Simulation summary

| Formula | Symmetry | System | Method | Result |
|---|---|---|---|---|
| monoclinic CdHgZn₂Se₄ | Pm, No. 6 | - | PBEsol | elastic Debye temperature 201.1 K |
| trigonal Pt₅Se₈Te₂ | P3̄m1, No. 164 | selenium-site sulfur (S_Se) (site 3 of 4), 1 in every 24 substituted | BEEF-vdW | density of states within about 0.4 eV of the Fermi level 0.300 states/eV per atom |
| (0 1 0) monoclinic La₂FeCoCGe₂ surface | Cm, No. 8 | film thickness 10.1 Å | r2SCAN | calculated band gap 0.00 eV |
| monoclinic Mo₃Al₈ | C2/m, No. 12 | aluminum-site lead (Pb_Al) (site 4 of 4), 1 in every 24 substituted | r2SCAN | density of states within about 0.4 eV of the Fermi level 0.170 states/eV per atom |